compound  symmetry  case  functional  WF [eV]
PdNiIn2Bi (11-20)  P3m1, no. 156  8.9 Å film  HSE  4.26
FeNiZn2 (110)  P4/mmm, no. 123  5.5 Å film  r²SCAN+rVV10  4.54
TiNbMnRu (110)  P4mm, no. 99  15.0 Å film  r²SCAN  4.53
Ca2AgIn (110)  Fm-3m, no. 225  7.9 Å film  GGA-PBEsol  3.34